Calculated properties

| Compound | Symmetry | Functional | Result |
|---|---|---|---|
| AsSc<sub>3</sub>Se<sub>2</sub>(01-12) surface | R-3m, #166 | DFT (r2SCAN) | surface energy 0.8 J/m2 |
| RhGeTe | Pbca | DFT (r2SCAN) | density 8.45 g/cm³; energy above competing phases -51 meV/atom; cohesive energy 4.38 eV/atom |
| tetragonal PtS | - | HSE06 with spin-orbit coupling where it matters, at 300 K | density-of-states mass of the electrons in HSE06 0.96 mₑ |
| Bi2SnS4 | Pnma | Meep, on r²SCAN with the gap of HSE06 | wire-grid extinction ratio at 365 nm 64.7 dB; wire-grid transmittance at 365 nm 57 % |
| Ba5YO6 | C2/m | DFT (r2SCAN) | density 6.16 g/cm³; energy above competing phases 33 meV/atom; cohesive energy 5.47 eV/atom; states at Fermi level 0.16 per eV per atom |
| FeNi<sub>2</sub>O<sub>4</sub> | Fd-3m, #227 | phonons alone in PBEsol, with the spins held in order, at 300 K | phonon-limited resistivity at 300 K 316.43 μΩ cm; phonon-limited mean free path of electrons at 300 K 0.9 nm |
| NaNbO2 | P63/mmc | DFT (r2SCAN) | lattice thermal conductivity in its best direction at 300 K by the Boltzmann equation in r2SCAN 41.56 W/(m K) |
| InMoS2 | R-3m | r²SCAN+rVV10 | bulk modulus 50 GPa |